| Compound | Symmetry | Case | Theory | Remark | Result |
|---|---|---|---|---|---|
| P2S7 | P21/c | Br on S's site, site 4e at 0.45 0.1 0.62 | r2SCAN+rVV10 with HSE06 band edges | - | (+1/0) CTL above the VBM 1.56 eV; (+1/0) CTL below the CBM 1.40 eV; (0/−1) CTL above the VBM 1.80 eV; (0/−1) CTL below the CBM 1.16 eV |
| HfZrO4 | Pc | Ta on Hf's site next to a vacancy of Zr, an ordered alloy | r²SCAN | Ta_Hf–v_Zr(+1) can rearrange into a lower defect; the host may rearrange around Ta_Hf–v_Zr(+1); the host may rearrange around Ta_Hf–v_Zr(0); Ta_Hf–v_Zr can rearrange into a lower defect | (+1/0) CTL above the VBM 0.46 eV |
| alpha-La2S3 | - | interstitial Li atom | r2SCAN+rVV10 with HSE06 band edges | Its formation energy is below zero at every Fermi level, so either the crystal takes up this defect in bulk, or a competing phase that would limit it isn't listed | (+1/0) CTL above the VBM 1.71 eV; (+1/0) CTL below the CBM 0.02 eV |
| sapphire (Al2O3) | - | defect pair of Ti substituting for Al and Ga substituting for Al | HSE | - | (+1/0) CTL above the VBM 4.08 eV; (+1/0) CTL below the CBM 4.03 eV; (0/−1) CTL above the VBM 6.25 eV; (0/−1) CTL below the CBM 1.85 eV; (−1/−3) CTL above the VBM 7.80 eV; (−1/−3) CTL below the CBM 0.31 eV |
| kieserite (MgSO4·H2O) | - | C substituting for O, 8f lattice site located at 0.03, 0.3, 0.1 | HSE | - | (−1/−2) CTL above the VBM 5.49 eV; (−1/−2) CTL below the CBM 2.18 eV |
| monoclinic Ca5(BO3)3F | Cm | B vacancy, Wyck. 2a, frac. coords. 0.35 0 0.68 | r2SCAN with HSE06 band edges | - | (−2/−3) CTL above the VBM 3.96 eV; (−2/−3) CTL below the CBM 2.08 eV |
| rhombohedral Ag2Ta4O11 | R-3c | Ti substituting for Ta, 18e site (0.36, 0, 0.25) | r2SCAN with HSE06 band edges | further charges may be stable | (0/−1) CTL above the VBM 0.88 eV; (0/−1) CTL below the CBM 3.25 eV |
| 4H-SiC | - | defect pair of an interstitial F atom and C on the Si site | HSE | the host may rearrange around C_Si–F_i(+1); C_Si–F_i can rearrange into a lower defect | (+1/−1) CTL above the VBM 1.64 eV; (+1/−1) CTL below the CBM 1.50 eV |
| LaBi3Te6 | P21/m | La vacancy | HSE | - | (+1/−1) CTL above the VBM 0.13 eV; (+1/−1) CTL below the CBM 1.00 eV; (−1/−3) CTL above the VBM 0.38 eV; (−1/−3) CTL below the CBM 0.75 eV |
| tetragonal Cu2GaAlTe4 | I-4 | Si substituting for Ga | HSE | - | (+1/0) CTL above the VBM 1.17 eV; (+1/0) CTL below the CBM 0.42 eV; (0/−1) CTL above the VBM 1.18 eV; (0/−1) CTL below the CBM 0.40 eV |
| olivine-type Mg2GeS4 | - | Ge on the S site, 8d site (0.17, 0.52, 0.25) | r2SCAN with HSE06 band edges | - | (0/−1) CTL above the VBM 2.55 eV; (0/−1) CTL below the CBM 0.94 eV; (−1/−2) CTL above the VBM 3.30 eV; (−1/−2) CTL below the CBM 0.19 eV |
| monoclinic Zn2Si2AsP3 | C2 | Cr substituting for Zn | r2SCAN with HSE06 band edges | - | (+1/0) CTL above the VBM 0.54 eV; (+1/0) CTL below the CBM 1.36 eV; (0/−1) CTL above the VBM 1.39 eV; (0/−1) CTL below the CBM 0.51 eV |
| cubic C | Fd-3m | defect pair of a substitutional P dopant and a substitutional Mg dopant | HSE | - | (+1/0) CTL above the VBM 2.19 eV; (+1/0) CTL below the CBM 3.11 eV; (0/−1) CTL above the VBM 3.00 eV; (0/−1) CTL below the CBM 2.31 eV |
| monoclinic Ag2CdSnSe3S | Cm | F substituting for S | r2SCAN+rVV10 with HSE06 band edges | - | (+1/−1) CTL above the VBM 0.68 eV; (+1/−1) CTL below the CBM 0.14 eV |
| Hf3GeO8 | P-43m | Cr on Hf's site | r2SCAN with HSE06 band edges | - | (+1/0) CTL above the VBM 1.71 eV; (+1/0) CTL below the CBM 4.40 eV; (0/−1) CTL above the VBM 2.25 eV; (0/−1) CTL below the CBM 3.86 eV; (−1/−2) CTL above the VBM 4.42 eV; (−1/−2) CTL below the CBM 1.69 eV |
| monoclinic HfO2 | P21/c | defect pair of S substituting for O and S substituting for O | PBE0 | the host may rearrange around S_O–S_O(+8); S_O–S_O(+8) may not be converged; S_O–S_O(+6) may not be converged; the host may rearrange around S_O–S_O(+6); a level of S_O–S_O may be missing | (+8/+6) CTL above the VBM 1.08 eV |
| BiRuSe | P21/c | Bi vacancy | r2SCAN with HSE06 band edges | further charges may be stable | (0/−1) CTL above the VBM 0.65 eV; (0/−1) CTL below the CBM 0.29 eV |
| Cu2CdSiS4 | Pmn21 | Ni on Cu's site | HSE | - | (+1/0) CTL above the VBM 0.51 eV; (+1/0) CTL below the CBM 1.82 eV |
| rhombohedral Ba2Mg(BO3)2 | R-3m | B vacancy | r2SCAN with HSE06 band edges | further charges may be stable | (−2/−3) CTL above the VBM 2.70 eV; (−2/−3) CTL below the CBM 3.91 eV |
| Pa3Rh3Sb4 | I-43d | Rh vacancy | HSE | further charges may be stable | (+1/0) CTL above the VBM 0.36 eV; (+1/0) CTL below the CBM 0.55 eV; (0/−1) CTL above the VBM 0.40 eV; (0/−1) CTL below the CBM 0.51 eV |
| trigonal GeAs4Se7 | P-3m1 | Se vacancy, Wyckoff position 2d (1/3, 2/3, 0.65) | r2SCAN+rVV10 with HSE06 band edges | further charges may be stable | (+2/0) CTL above the VBM 0.14 eV; (+2/0) CTL below the CBM 0.60 eV |
| monoclinic BaAs2 | Pc | O substituting for As, Wyck. 2a, frac. coords. 0.9 0.35 0.71 | r2SCAN+rVV10 with HSE06 band edges | - | (+1/−1) CTL above the VBM 0.23 eV; (+1/−1) CTL below the CBM 0.60 eV |
| monoclinic Zn2Sn2AsP3 | C2 | Al substituting for Zn | HSE | - | (+1/0) CTL above the VBM 1.39 eV; (+1/0) CTL below the CBM 0.00 eV |
| monoclinic SrSn(PO4)2 | C2/c | Sn on the Sr site | DD-RSH-CAM | further charges may be stable | (+2/0) CTL above the VBM 3.00 eV; (+2/0) CTL below the CBM 5.39 eV |
| YCuTe2 | P3m1 | Cu on Y's site | r2SCAN+rVV10 with HSE06 band edges | further charges may be stable | (0/−1) CTL above the VBM 0.02 eV; (0/−1) CTL below the CBM 1.10 eV; (−1/−2) CTL above the VBM 0.08 eV; (−1/−2) CTL below the CBM 1.04 eV |
| hexagonal BaGeSi3O9 | P-6c2 | K substituting for Ba | r2SCAN with HSE06 band edges | further charges may be stable | (0/−1) CTL above the VBM 1.31 eV; (0/−1) CTL below the CBM 4.69 eV |
| rhombohedral ZnAlSbTe | R3m | Si substituting for Al | DD-RSH-CAM | further charges may be stable | (+1/−1) CTL above the VBM 1.77 eV; (+1/−1) CTL below the CBM 0.51 eV |
| α-quartz SiO2 | P3221 | As on Si's site next to interstitial H | r²SCAN | - | (0/−2) CTL above the VBM 6.00 eV |
| tetragonal Ti2Ni2GaSb | I-42d | Ni vacancy | r2SCAN with HSE06 band edges | - | (+2/+1) CTL above the VBM 0.07 eV; (+2/+1) CTL below the CBM 0.65 eV; (+1/0) CTL above the VBM 0.21 eV; (+1/0) CTL below the CBM 0.50 eV |
| monoclinic LaY7O12 | C2/c | Mg substituting for La | r2SCAN with HSE06 band edges | - | (0/−1) CTL above the VBM 1.09 eV; (0/−1) CTL below the CBM 4.48 eV |
| monoclinic Bi14O16(SeO4)5 | C2 | Zr substituting for Bi, direct coordinates 0.03 0.0 0.32, Wyckoff symbol 4c | HSE | - | (+1/−1) CTL above the VBM 2.11 eV; (+1/−1) CTL below the CBM 1.75 eV |
| orthorhombic CaCo2O4 | Pnma | F substituting for O, direct coordinates 0.3 0.25 0.85, Wyckoff symbol 4c | HSE | further charges may be stable | (+1/0) CTL above the VBM 1.36 eV; (+1/0) CTL below the CBM 2.20 eV |